First-principles data

Formula & Symmetry & Case & Theory & Remark & Surface energy [J/m²] \\
\hline
orthorhombic CoO3Rb2(110) & Cmce & 7.8 Å thick film & r²SCAN & not the ground state; doubtful: the cells may be in different spin or electronic states, so their differences needn't come from the stated change & 0.5 \\